Calculated properties

compound	space group	theory	a-axis length [angstrom]	b-axis length [angstrom]	c-axis lattice parameter [angstrom]	volumetric mass density [g cm⁻³]	average nearest-neighbor distance ⟨d$_{NN}$⟩ [angstrom]
TaMo	No. 65	r2SCAN	3.225	4.668	4.450	13.73	2.748